| Compound | Symmetry | System | Functional | Remark | Result |
|---|---|---|---|---|---|
| Ti₂ScN | R3̄m, No. 166 | - | DFT (PBEsol) | - | D(E) averaged from about 0.2 eV below to about 0.2 eV above EF 1.133 states/eV per atom; average Fermi velocity 1.792 10⁵ m/s; isotropic shear modulus μ (Hill approximation) 58.98 GPa; Hill-averaged Young's modulus 152.5 GPa; elastic stiffness constant C11 273.0 GPa; elastic stiffness constant C12 60.80 GPa |
| PtNb₂S₆ | C2/m, No. 12 | -1.2% biaxial strain in the (001) plane | GFN1-xTB (tight binding) | - | D(E) averaged from about 0.2 eV below to about 0.2 eV above EF 0.254 states/eV per atom |
| Mg₂Sc₂Ti | I4/mmm, No. 139 | +1.5% shear strain between [001] and [110] | DFT (PBEsol) | - | D(E) averaged from about 0.2 eV below to about 0.2 eV above EF 0.871 states/eV per atom; strain energy Es 0.893 meV atom⁻¹; shear stress 0.893 GPa |
| CoPtGeSi | Pmc2₁, No. 26 | +3.6% shear strain between [001] and [100] | DFT (PBEsol) | - | D(E) averaged from about 0.2 eV below to about 0.2 eV above EF 0.246 states/eV per atom; strain energy Es 6.294 meV atom⁻¹; shear stress 4.082 GPa |
| Ti3S2Te4 | P3m1 | - | BEEF-vdW | - | D(E) averaged from about 0.2 eV below to about 0.2 eV above EF 0.469 states/eV per atom |
| In₄Bi | C2/m, No. 12 | - | BLYP | - | D(E) averaged from about 0.2 eV below to about 0.2 eV above EF 0.472 states/eV per atom |
| Fe₃Co₃Ni | I4mm, No. 107 | -1.2% biaxial strain in the (110) plane | HSE06 hybrid DFT | - | D(E) averaged from about 0.2 eV below to about 0.2 eV above EF 0.457 states/eV per atom; spin polarization near the Fermi level -60.65 %; largest on-site spin moment 3.148 Bohr magnetons |
| TaNb₉ | P4/mmm, No. 123 | +2% biaxial strain in the (001) plane, other dimensions held | rMS-RPBEl | doubtful: the k-mesh, or the interpolation on it, may be too coarse | D(E) averaged from about 0.2 eV below to about 0.2 eV above EF 1.670 states/eV per atom |